Computed values

* rhombohedral ordered GeTe0.5Se0.5 (space group R3m): GGA-PBEsol cell volume per atom 24.0 Å³ per atom
* NbWSe4, point defect Bi_Nb in a sheet, 16.7% Bi doping: GGA-PBEsol DOS within ~0.4 eV of E_F 0.426 states/eV per atom
* ordered Sc0.5In0.5N, (010)-oriented film, film thickness ~9 Å: HSE electron affinity χ 2.24 eV
* orthorhombic Th2CoN3(100) surface (space group Immm), 7.0-Å-thick slab: GGA-PBEsol magnetic moment 0.08 μB per atom
* monoclinic TaNb2N3 (space group P21/m): PW91 DOS within ~0.4 eV of E_F 0.408 states/eV per atom
* monoclinic Sb6SSe2Te6 (space group Cm), 2D sheet, 1 ML: r2SCAN+D3(BJ) (remark: doubtful) E_vac − E_VBM 5.01 eV
* hexagonal HfMoN2 (space group P-6m2): PET-OMAD-S (machine-learned potential) cell volume per atom 10.7 Å³ per atom
* orthorhombic MnSTe (space group Pca21): HSE magnetic moment 0.34 μB per atom
* chalcopyrite AgGaS2 (space group I-42d), (110) surface, 4.1 Å film: GGA-PBE calculated smallest direct gap 2.638 eV [measured: bulk AgGaS2 (I-42d): band gap 2.73 eV]
* rhombohedral YB3C3 (space group R3m): GGA-PBEsol cell volume per atom 9.6 Å³ per atom
* Sn2GeSe6 (space group R-3), sheet, 2 layers: HSE calculated smallest direct gap 1.193 eV
* orthorhombic AlBN2 (space group Pmc21): GGA-PBEsol E_form -1.14 eV per atom
* monoclinic Nb2W3S5Se5 (space group Cm), 2D sheet, 1 ML: r²SCAN (remark: doubtful: it includes the strain energy of another functional's geometry) E_form -0.88 eV per atom
* monoclinic ordered YSc0.5In1.5N3 (space group Pm): B3LYP (remark: doubtful: it includes the strain energy of another functional's geometry) E_mix (ref. YSc2N3 and YIn2N3, both Cmcm) 12.21 meV/atom
* tetragonal Fe7Co (space group I4/mmm), with -2.4% equibiaxial strain applied parallel to (001): GGA-PBEsol cell length a 5.458 Å, c 5.773 Å
* orthorhombic BaH2, point defect La_Ba, 1-in-8 replacement: PBE0 calculated widest gap in the density of states around E_F 3.707 eV, calculated electronic gap between occupied and empty levels 0.000 eV